low-density a-InGaZnO4 (ρ = 4.75 g/cm³), In atom (with a share of the trapped electrons; neighbours O at 2.01, 2.19 and 2.31 Å; nearest metal In at 2.72 Å; 2.7 Å from the defect) at interstitial H (charge -1; as a hydroxyl; nearest metals Zn at 2.6 Å, Zn at 2.6 Å, In at 2.7 Å, Ga at 2.8 Å and Ga at 3.1 Å) by HSE06 on r2SCAN geometries (remark: such values missed their lab check, which had only other elements; a learned potential made the glass; metals trap two of the electrons, and in HSE06 such forms are almost never as stable as charge +1) -> nuclear quadrupole interaction constant C_Q(¹¹⁵In) -518 MHz, quadrupolar asymmetry parameter η_Q 0.46